First-principles data

Compound & Space group & System & Theory & LDA decomposition energy (compound minus competing-phase mixture) [meV atom⁻¹] \\
\hline
AlB2-type tantalum diboride & P6/mmm & compare: mixture & LDA against the same mixture relaxed again & 29 \\
Ca3AuN & Pm-3m & compare: mixture & LDA against the same mixture relaxed again & 29 \\
Bi2TiO5 & Cmc21 & compare: mixture & LDA against the same mixture relaxed again & 36 \\
PtSSb & P213 & compare: mixture & LDA against the same mixture relaxed again & -16 \\
YNiGe3 & Cmmm & compare: mixture & LDA against the same mixture relaxed again & -36 \\
Ga2O9Y4 & P21/c & compare: mixture & LDA against the same mixture relaxed again & 44 \\
CaIn4Ni & Cmcm & compare: mixture & LDA against the same mixture relaxed again & 2 \\
columbite magnesium niobate & - & compare: mixture & LDA against the same mixture relaxed again & -51 \\
Ca3Al3N5 & P-1 & compare: mixture & LDA against the same mixture relaxed again & 1 \\